According to HSE06, Ce5Sm3N8 (space group R-3m, rhombohedral) (remark: 4f moments left out) has a magnitude of the largest Ce magnetic moment within atomic spheres of 0.86 Bohr magnetons.
According to r²SCAN, Cu2GaTe2S (space group Cc, monoclinic) has an electric field gradient (EFG) Vzz at gallium nuclei of -2.95 ×10²¹ V/m², a quadrupole asymmetry parameter for gallium of 0.50, a Ga NQCC (absolute value) of 12.2 MHz, a frequency of the uppermost Ga NQR line of 6.35 MHz, an electric field gradient (EFG) Vzz at sulfur nuclei of 5.83 ×10²¹ V/m² and a quadrupole asymmetry parameter for sulfur of 0.15.
At the r²SCAN level, La6In5Sn (space group Cmmm, orthorhombic) shows an indium 5p occupation number per atom of 1.9, a barycentre of the filled part of the In 5p band referenced to the Fermi energy of -1.63 eV, a tin 5s occupation number per atom of 1.4, a barycentre of the filled part of the Sn 5s band referenced to the Fermi energy of -7.34 eV, a tin 5p occupation number per atom of 2.7 and a barycentre of the filled part of the Sn 5p band referenced to the Fermi energy of -1.99 eV.
At the r²SCAN level, Sm2SiO4Te (space group P21/c) shows an electric field gradient (EFG) Vzz at silicon nuclei of -1.59 ×10²¹ V/m², a quadrupole asymmetry parameter for silicon of 0.61, an electric field gradient (EFG) Vzz at tellurium nuclei of 6.38 ×10²¹ V/m² and a quadrupole asymmetry parameter for tellurium of 0.71.
According to r²SCAN, La2CoSi (space group Amm2) has a mean local plus induced spin moment per Co atom of 0.73 Bohr magnetons.
According to r²SCAN, Y5In2Si (space group Pbam, orthorhombic) has a calculated band gap of 0.00 eV.
At the r²SCAN level, Ti3MnGa2C2 (space group P3m1, trigonal) shows a cell volume per atom of 13.0 Å³ per atom.
At the r²SCAN level, K2Tl2IrO6 (space group C2/m) shows a nearest-neighbour Ir–O distance of 1.98 angstrom, a nearest-neighbour Tl–O distance of 2.34 angstrom and a nearest-neighbour K–O distance of 2.68 angstrom.